FeCo4Ga [C2/m], transition: Curie; r²SCAN linear response, Monte Carlo; TC (linear response): 1641 K
orthorhombic FeNi4 [Cmmm], transition: Curie; r²SCAN linear response, Monte Carlo; TC (linear response): 1481 K [expt.: FeNi4 (Fm-3m): Curie temperature = 873 K]